DFT results

Formula, Symmetry, System, Functional, Remark, Result
Mo5B3, No. 140, -, isotropic Eliashberg theory in r²SCAN, -, superconducting transition temperature from isotropic Eliashberg theory 6.9 K
ErCoC, P42/mmc, -, GGA-PBEsol, -, enthalpy of formation -0.38 eV per atom
Fe2Co3Ge, No. 164, -, r2SCAN meta-GGA, -, D_calc 8.61 g/cm^3; ΔE vs. competing phases 5 meV per atom; cohesion energy 4.77 eV per atom; density of states at the Fermi level 0.17 per eV per atom
CaRh2O4, No. 62, -, "strained cells' levels (r²SCAN, without spin-orbit coupling)", -, deformation potential Ξ of the conduction band 4.3 eV
Ag3TaS4, No. 215, -, HSE06 hybrid DFT, -, calculated VBM–CBM gap 2.75 eV
Ca2PdCu2, Immm, -, r2SCAN meta-GGA, -, "λep⟨(ħω)²⟩ in r²SCAN, including any correction for spin–orbit coupling 48 meV²; ω_log (r2SCAN, with any SOC correction) 10.3 meV"
Sc3InO, No. 221, -, "r²SCAN, for the best-conducting or the mean polarisation", above a zero of ε1 at 0.59 eV that is too damped to count, lowest plasmon energy (best-conducting or mean polarization) 13.14 eV
SrMg4Ni, No. 51, "(101) slab, ISPIN = 1", r2SCAN meta-GGA, -, surface energy γ 0.74 J m-2